Calculated properties

compound; space group; system; method; remark; result
Sc4As3Te; Cmmm, orthorhombic; -; r2SCAN+rVV10; -; magnetic moment per atom 0.00 μ_B/atom
manganese fluoride (Mn7F16); C2/m, monoclinic; -; r2SCAN+U; the magnetic order is undecided; "largest atom-resolved magnetic moment 4.24 Bohr magnetons; magnetic polarization J 0.19 T; energy gain of the FM state over the most stable alternative spin configuration -9 meV per magnetic atom"
Ca8Fe3N8; C2/m; -; r2SCAN; -; volume 15.8 Å3/atom
LaNiIn4 intermetallic; Cmcm, orthorhombic; (1 1 0) face, no spin; r2SCAN+rVV10; -; vacuum work function 3.66 eV
indium tin telluride (InSnTe); R-3m, rhombohedral; temperature: 300; HSE06+D3; -; lattice thermal cond. κ_latt ∥ c (T = 300 K, HSE06, Boltzmann eq.) 1.74 W m-1 K-1
tetragonal spinel cobalt manganite; -; -; HSE06; -; computed band gap 2.83 eV
titanium aluminum carbide (Ti3Al3C); Fd-3m, cubic; -; r2SCAN; -; ΔH_f -0.54 eV atom⁻¹
Lu2Ge2O7 (lutetium digermanate); C2/m, monoclinic; -; HSE06; without LO-TO splitting; ω_max(Γ) 993 1/cm